DFT results

Ag3ScLa2 in #123, constrained to the Ca2ScAg3 lattice; mBEEF; computed E_gap 0.00 eV
W3Mo3Al2C4 in P3m1; PET-MAD-S 1.6 (machine-learned potential); volume 12.4 A^3/atom
InPd2Sr in #194; HSEsol; frequency of the lowest Γ-point optical mode (negative values denote imaginary frequencies) 36.93 cm⁻¹
ordered InP0.2As0.8 in #119; DFT (LDA); elastic stiffness coefficient c44 38.40 GPa; Poisson's ratio (Hill) 0.297; empirical Vickers hardness estimate 4.367 GPa; aggregate compressional wave velocity V_P 4.246 km/s; speed of sound (shear waves, polycrystal) 2.283 km/s; θ_D from elastic constants 252.7 K
CdRuSrBaO6 in #8; DFT (r2SCAN); mean Sr–neighbor distance (5 nearest neighbors) 2.594 Å; mean Ba–neighbor distance (5 nearest neighbors) 2.730 Å
BiInNa2I6 in #146; DFT-PBEsol; volume 40.4 A^3/atom
CaZnAsI in R-3m; rVV10; formation enthalpy -1.13 eV per atom
SrRhSn in P4/nmm, +3% uniaxial strain along [110]; DFT-PBEsol; volume 25.3 A^3/atom
Heusler ScPd2Sn in Fm-3m, +1% uniaxial strain along [001]; DFT-PBEsol; average DOS within approximately ±0.2 eV of the Fermi level 0.480 states/eV per atom; mean Fermi velocity ⟨v_F⟩ 4.933 10⁵ m/s; ħω_p (directional average) 4.359 eV; Drude plasma frequency for light polarized in the basal plane 4.315 eV; free-carrier plasma energy in the c direction 4.444 eV; ⟨ρλ⟩ (orientational average) 14.15 10⁻¹⁶ Ω m²
ZnNaRbSe2 in #119; DFT (r2SCAN); ρ 4.081 g cm⁻³; mean NN distance 2.857 Å; a 4.347 Å; c-axis lattice parameter 14.29 Å; mean bond length between the Zn site and its 4 nearest neighbours 2.645 Å
thortveitite-type yttrium pyrosilicate; DFT (r2SCAN); mean bond length between the Y site and its 6 nearest neighbours 2.272 Å
ZnSb2Te in #160; HSE06+D3(BJ); computed E_g^dir 0.635 eV; directional harmonic mean hole mass ⟨1/m_h*⟩⁻¹ 0.252 m0